Within r2SCAN+rVV10, the 119Sn Mössbauer effect in KCaSnCl5 [C2/c] is found to have a Sn isomer shift δ (vs. CaSnO3 or SnO2) of 4.05 mm/s, a nuclear quadrupole splitting of Sn of 0.63 mm/s, a principal EFG component V_zz at the Sn site of -6.84 ×10²¹ V/m² and a Sn quadrupolar asymmetry parameter η_Q of 0.87.